Simulation summary

Q: What does DFT-HSE06 give for the (100) surface of tetragonal Rb2UO4 (rubidium uranate) (I4/mmm, tetragonal) (4.3 Å film)?
A: The IP is 4.70 eV.